| Formula | Case | Theory | Remark | Result |
|---|---|---|---|---|
| CH₃ adsorbed on CH-precovered Ir(111) with 7.8 CH per nm² | periodic surface cell of 1.03 square nanometres | optB88-vdW//rev-vdW-DF2 | the same calculation in rev-vdW-DF2 missed its lab check on clean surfaces | adsorption energy, with more negative values meaning stronger binding -1.94 eV; change in E_ads with respect to the pristine surface (positive = less strongly bound) 0.25 eV |
| GaMe3 adsorbed on α-cristobalite SiO2(101) with 4.9 single silanols per nm² | associative (non-dissociative) adsorption at 0.61 nm⁻² | RPA@PBEsol//r²SCAN+rVV10 | not checked against measurements | Ead (negative values indicate attraction to the surface) -0.65 eV |
| SiF4 adsorbed on bare CoSi2(111), ending in a Si-Co-Si trilayer | coverage 0.91 per nm², intact | rev-vdW-DF2 | not checked against measurements; at best metastable, as a reacted form is lower in r2SCAN+rVV10 | Ead (negative values indicate attraction to the surface) -0.20 eV |
| AlMe2Cl adsorbed on hydroxylated α-Al2O3(0001), with 15.3 bridging OH per nm² | associative (non-dissociative) adsorption at 0.73 nm⁻² | r²SCAN+rVV10 | not checked against measurements; counts from the monomer, though the vapour can be largely dimers | Ead (negative values indicate attraction to the surface) -2.02 eV |
| MeCHO adsorbed on amorphous Si3N4 with 4.3 NH2 and 4.3 NH per nm² | associative (non-dissociative) adsorption at 0.86 nm⁻² | RPBE-D3//r²SCAN+rVV10 | not checked against measurements; one small patch, and a learned potential made the glass; the surface is metastable, as it has a lower form; at best metastable, as a reacted form is lower in r2SCAN+rVV10 | Ead (negative values indicate attraction to the surface) -0.45 eV |
| SiCl₂I₂ adspecies on the Si termination of TaSi₂(10-12) | - | RPBE//rev-vdW-DF2 | the same calculation in rev-vdW-DF2 missed its lab check | adsorption energy, with more negative values meaning stronger binding 0.39 eV; E_f (vs. HCl(g), SiH₄(g), HI(g), H₂(g)) -2.10 eV |
| benzene adsorbed on Co(0001), with a full layer of H in fcc hollows | coverage 1.19 per nm², intact | rev-vdW-DF2 | not checked against measurements | Ead (negative values indicate attraction to the surface) -0.45 eV |
| Hf(OMe)4 adsorbed on bare Ru(0001) | associative (non-dissociative) adsorption at 0.99 nm⁻² | r²SCAN+rVV10 | this method missed its lab check; counts from the monomer, though the vapour can be largely dimers | Ead (negative values indicate attraction to the surface) -2.93 eV |
| C₂H₆ bound to hydroxylated monoclinic ZrO₂(-111), areal density of bridging OH 4.5/nm² | associative (non-dissociative) adsorption at 0.75 nm⁻² | HSE06-D3//r²SCAN+rVV10 | not checked against measurements | Ead (negative values indicate attraction to the surface) -0.43 eV |
| AlMeCl2 adsorbed on hydroxylated anatase TiO2(001), with 4.7 terminal OH per nm² | associative (non-dissociative) adsorption at 0.78 nm⁻² | ωB97M-V//r²SCAN+rVV10 | not checked against measurements; the real surface's reconstruction is left out; counts from the monomer, though the vapour can be largely dimers | Ead (negative values indicate attraction to the surface) -1.88 eV |
| TaCl5 adsorbed on Al-terminated Al3Ta(110) | - | r²SCAN+rVV10//rev-vdW-DF2 | the same calculation in rev-vdW-DF2 missed its lab check | adsorption energy, with more negative values meaning stronger binding -2.57 eV; formation energy relative to Ta(s), HCl(g) and H₂(g) -6.73 eV |
| SiH2(NEt2)2 adsorbed on Si(110), with one H on each top Si atom | associative (non-dissociative) adsorption at 0.60 nm⁻² | r²SCAN+rVV10 | not checked against measurements | Ead (negative values indicate attraction to the surface) -0.56 eV |